Simulation summary

Calculations on a TiAgAl2(110) slab in P4mm (thickness t = 10.5 Å) with DFT (LDA) yield an electronic density of states near the Fermi level (within about 0.2 eV) of 0.647 states/eV per atom.
With PBEsol+D3(BJ), we obtain for a nanosheet of ε-indium(II) selenide (2 monolayers) a VBM depth below vacuum of 5.65 eV.
Calculations on Pb_In in In2GaAlTe4 in I-42m (sublattice concentration 1/8) with DFT (LDA) (remark: doubtful: it includes the strain energy of another functional's geometry) yield a substitution energy E_sub of 0.12 eV.
With HSE12s, we obtain for V_Te (q = 0) in Sr4SbTe3 in Pm-3m (simulation box of 32 atoms) an electronic density of states near the Fermi level (within about 0.4 eV) of 0.431 states/eV per atom.